First-principles data

Compound & Space group & Case & Functional & Remark & Result & observed \\
\hline
Si4 W1 Zr3 & Pm, No. 6 & - & DFT-PBE & - & ρ$_{calc}$ 7.067 g/cm3; mean nearest-neighbor separation 2.568 Å; unit-cell edge length a 5.196 Å; cell length b 3.803 Å; lattice parameter c 6.777 Å; conventional-cell β 91.28 degrees & - \\
As1 Ta1 & P6$_3$/mmc, No. 194 & - & PW91 & - & calculated E$_{gap}$ 0.0 eV & - \\
Cr1 Fe3 & R$\bar{3}$m, No. 166 & - & DFT-PBE & not the ground state & E$_f$ 0.2 eV/atom & - \\
Co4 Ni1 Y1 & P$\bar{6}$m2, No. 187 & sheared by +4.5% between the [11$\bar{2}$0] and [0001] axes & SevenNet-0 (machine-learned potential) & - & strain energy per atom 4.812 meV per atom; shear component of the stress tensor 2.459 GPa & - \\
cubic HfO$_2$ & Fm$\bar{3}$m, No. 225 & at 9 GPa & DFT-PBEsol & - & orientationally averaged effective hole mass (harmonic average) 0.701 m₀ & - \\
Se1 Sn1 & - & nanosheet & DFT-PBE & - & unit-cell edge length a 4.292 Å; cell length b 4.409 Å; mean nearest-neighbor separation 2.724 Å; height difference Δz between the highest and lowest atoms 2.763 Å; shortest Se nearest-neighbour distance 2.724 Å & - \\
MgSc$_2$Se$_4$ spinel & - & - & PET-OMat-S (machine-learned potential) & - & E$_f$ -1.6 eV/atom & - \\
In3Ga2AlN6 & P3m1 & - & HSE06@PBE & - & calculated E$_{gap}$ 1.2 eV & - \\
Bi1 Li1 S4 Zn1 & I$\bar{4}$, No. 82 & at 0.5 GPa & DFT-PBE & doubtful & conduction-band effective mass 0.30 m₀ & - \\
LaYRh6Sn4 & P6/mmm & - & PET-OMat-S (machine-learned potential) & - & C$_{44}$ 59.14 GPa; Poisson's ratio (Voigt–Reuss–Hill average) 0.286; polycrystalline longitudinal elastic wave velocity v$_l$ 4.773 km/s; transverse sound velocity v$_t$ of the polycrystalline aggregate 2.613 km/s; Θ$_D$ (elastic) 318.9 K & - \\
MgSnS3 & R3m & on the lattice of MnSnS3 & rev-vdW-DF2 & - & mean nearest-neighbor separation 2.496 Å; average of the 6 shortest interatomic distances from the Mg site 2.624 Å & - \\
Cu1 La1 O3 Rb1 & Imm2, No. 44 & - & PW91 & - & E$_f$ -1.9 eV/atom & - \\
cubic LaAlO$_3$ & Pm$\bar{3}$m, No. 221 & +1% (001) biaxial strain & GW (G0W0@PBE) & - & calculated lowest direct bandgap 4.632 eV & unstrained LaAlO3 (perovskite, R-3c): band gap = 5.6 eV \\
As1 Bi1 Li2 O6 & P4/m, No. 83 & - & MACE-MPA-0 (machine-learned potential) & - & compression modulus 117 GPa & - \\
As1 S1 Se2 Tl3 & Cm, No. 8 & - & DFT-PBE & - & calculated E$_{gap}$ 0.4 eV & - \\
AlB5N6 & R3 & at 4 GPa & GFN1-xTB (tight binding) & - & average volume per atom 7 Å3/atom & - \\